We ran ωB97X-D3(BJ) on gaseous FeCp(SiH3)(CO)2⁻ (doublet, anion of: dicarbonyl(cyclopentadienyl)(silyl)iron) and found that its smallest C–Fe–Si bond angle is 84 degrees, its θ<sub>max</sub>(C–Fe–Si) is 88 degrees and its Cp(centroid)–Fe–Si angle is 120 degrees.